Simulation summary

With ωB97M(2) with measured sublimation enthalpies, we obtain for the reaction 1/2 [RhCl(PF3)2]2(g) + 1/2 H2(g) → Rh(s) + 2 PF3(g) + HCl(g) (remark: the same calculation in ωB97M-V missed its lab check) a reaction enthalpy at 298 K of 1.08 eV.

With ωB97M-V with measured sublimation enthalpies, we obtain for the reaction 2/3 Al(CH3)3(g) + MoI4(g) → Mo(s) + 2/3 AlI3(g) + 2 CH3I(g) (remark: this method missed its lab check) a reaction enthalpy at 298 K of -1.94 eV.

Calculations on the reaction 3 Mo(CO)6(g) + 4/3 SiH3Cl(g) → Mo3Si(s) + 1/3 SiCl4(g) + 18 CO(g) + 2 H2(g) with ωB97M(2) with measured sublimation enthalpies and rev-vdW-DF2's formation energy of the solid (remark: the same calculation in ωB97M-V missed its lab check) yield a reaction enthalpy at 298 K of 7.65 eV.

Calculations on the reaction 6 Al(N(CH3)2)3(g) + 1/2 [ScBr3]2(g) → Al3Sc(s) + 3 AlBr(g) + 18 CH3NCH2(g) + 9 H2(g) with ωB97M(2) with measured sublimation enthalpies and rev-vdW-DF2's formation energy of the solid (remark: the same calculation in ωB97M-V missed its lab check) yield a reaction enthalpy at 298 K of 29.70 eV.